Simulation summary

compound & symmetry & theory & reflectance (450 nm) [%] & reflectance (550 nm) [%] & reflectance (633 nm) [%] & reflectance (650 nm) [%] \\
\hline
SrAuGe & Pmmm, no. 47 & r2SCAN meta-GGA & 37 & 51 & 47 & 47 \\
SrMgRhCu & R3m & r2SCAN meta-GGA & 50 & 52 & 50 & 50 \\